Computed values

[DFT-r2SCAN] MnIr6AlB in F-43m: volume = 14 A^3/atom
[DFT-r2SCAN] SnTh2O2 in I4/mmm: K0 = 112 GPa